According to DFT (r2SCAN), rhombohedral MnCr2TiSe6 in R3 has a rate of change of the band gap with pressure of -6.2 meV/GPa, a calculated dE_g/d ln V of 0.47 eV, a calculated direct band gap deformation potential ∂Eg,dir/∂ln V of 0.86 eV, a d ln μ/d ln V of the magnetic moment μ of 0.40 and a bulk modulus under hydrostatic loading of 76.0 GPa. According to DFT (r2SCAN), orthorhombic RbNbTeO6 in Imma has an effective mass of electrons of 0.99 m_e. At the r²SCAN+U level, monoclinic Ca5MnO6 in C2/m shows a single-crystal elastic constant C11 of 227 GPa, a single-crystal elastic constant C12 of 68.6 GPa, a single-crystal elastic constant C13 of 70.0 GPa, a single-crystal elastic constant C22 of 226 GPa, a single-crystal elastic constant C23 of 75.2 GPa and a single-crystal elastic constant C33 of 220 GPa. According to hybrid DFT (HSE06), monoclinic Na3GaRh2O6 in C2/m has a calculated minimum direct energy gap of 3.81 eV and a calculated E_gap with SO coupling of 3.76 eV. According to r²SCAN+rVV10, rhombohedral RbNaTlSb in R3m has an occupied Sb 5s band centre relative to the VBM of -8.29 eV, an occupation n_5p per Sb atom of 4.1 and an occupied Sb 5p band centre relative to the VBM of -1.21 eV. At the r²SCAN+rVV10 level, monoclinic RbMnPuSe3 in P21/m shows an effective mass of electrons of 16.00 m_e. At the DFT (r2SCAN) level, CaCo3Rh3As4 in P-6m2 shows a maximum spin moment within an atomic sphere of 1.48 μ_B. According to DFT (r2SCAN), rhombohedral Cu6As in R-3m has a lightness in the CIE L*a*b* color space of 81, an a* value of -2, a b* coordinate in CIELAB colour space of 1 and a CIELAB chroma of 2. According to DFT (r2SCAN), La5Ru3Ge2 in I213 has a g(EF) of 0.97 per eV per atom. According to r²SCAN+rVV10 shifted to the HSE06 gap, monoclinic NaPb2BiSe4 in P2/m has a principal index of refraction at λ = 589 nm with vibration direction 49° from c of 4.98, a refractive index at 589 nm for light polarized along b of 5.08 and a refractive index n at 30° from [100] (λ = 589 nm) of 6.32. At the DFT (r2SCAN) level, Ca8Zn2Ga in Cm shows a ρλ product along the least favorable axis of 52.6 ×10⁻¹⁶ Ω m² and a degree of spin polarization of the current of -40 %. According to DFT (r2SCAN), tetragonal Hf11Ga10 in I4/mmm has an E_form of -0.56 eV per atom. At the r²SCAN shifted to the HSE06 gap level, monoclinic BaNbF7 in P21/m shows a zero-frequency electronic refractive index of 1.59, an electronic contribution to the dielectric constant of 2.52, a n(589 nm) of 1.60, a birefringence Δn at long wavelengths of 0.015, a birefringence at 589 nm of 0.016 and an Abbe number (νd) of 65. At the r²SCAN+rVV10 level, Ba2InBiP in P21/m shows a mean atomic volume of 37.4 Å3/atom. At the r²SCAN+rVV10 level, triclinic Er2Te5O13 in P-1 (remark: 4f levels left out) shows a calculated bandgap energy of 3.35 eV. According to DFT (r2SCAN), tetragonal Zr2RhPt3Si4 in P-4m2 has a volume-normalised absorption cross-section of a small spherical particle in water over 400–700 nm of 11 μm²/μm³ and a volume-normalised absorption cross-section of a small spherical particle in water over 700–1350 nm of 3.4 μm²/μm³.